Simulation summary

| Compound | Space group | System | Method | Surface energy [J m-2] |
|---|---|---|---|---|
| Au9 Hg1 Sn2 | C2, No. 5 | (100) facet, 13.1 Å thick | r2SCAN | 0.51 |